Crystal	Space group	Functional	Result
Na2CaUTe4	P2/m	r²SCAN+rVV10	Bader volume averaged over Na sites 10.2 Å³; Bader volume averaged over Ca sites 14.6 Å³; Bader volume averaged over U sites 23.0 Å³; Bader volume averaged over Te sites 49.3 Å³
Li2YScPd2Sn2	P-4m2, no. 115	r²SCAN shifted to the HSE06 gap	refractive index at 589 nm (E ⊥ c) 4.69; refractive index along the c axis at 589 nm 4.67
ScRuRhSi2	I-4m2, no. 119	r²SCAN	bulk resistivity times mean free path along the axis where the product is largest 16.8 ×10⁻¹⁶ Ω m²
KCu2OsBr8	P-1, no. 2	r²SCAN+rVV10	hole effective mass at 4° from [111] 1.8 m0; effective hole mass along a direction 10 degrees from the crystallographic b axis 23 m0